Calculated properties

crystal & system & theory & remark & result \\
\hline
gas-phase dissociative electron attachment e⁻ + AcOtBu → tBu + OAc⁻ & parent molecule: tert-butyl acetate & B2GP-PLYP-D3(BJ)//ωB97X-D3(BJ) & not checked against measurements & thermochemical threshold energy at 0 K 0.48 eV \\
hydrogen interstitial (H_i) in a-In-Ga-Zn-O with In:Ga:Zn = 3:1:2 & average over sites & r2SCAN & a learned potential made the glass; not checked against measurements; some of its traps are shallow in r2SCAN, and may ionise in a larger cell & energy as a hydroxyl beside two trapped electrons less that as a hydride (charge -1) -0.24 eV \\
gas-phase reaction GaMe2Cl → GaMe2 + Cl & - & PBE0-D3(BJ) & not checked against measurements & bond dissociation enthalpy at 298 K 453.8 kJ/mol; reaction entropy at 298 K and 1 bar 132 J/(mol K) \\
acid–base equilibrium [Ru(NH2OH)2(H2O)4]³⁺ ⇌ H⁺ + [Ru(NH2OH)2(OH)(H2O)3]²⁺ in aqueous medium & ligand, in any protonation state: hydroxylamine & ωB97M-V/C-PCM//B3LYP-D4 with no outer waters and a literature proton hydration energy & the same calculation in ωB97M-V/SMD missed its lab check & pKa at 25 °C -11.6 \\